Computed values

DFT (r2SCAN) predicts that LaMnB4 (space group Pbam) has a single-crystal elastic constant C44 of 153 GPa, a single-crystal elastic constant C55 of 152 GPa and a single-crystal elastic constant C66 of 113 GPa.

DFT (r2SCAN) gives AcAl₂GePt (space group I4mm) a product of resistivity and electron mean free path along the least favourable axis of 25.5 ×10⁻¹⁶ Ω m².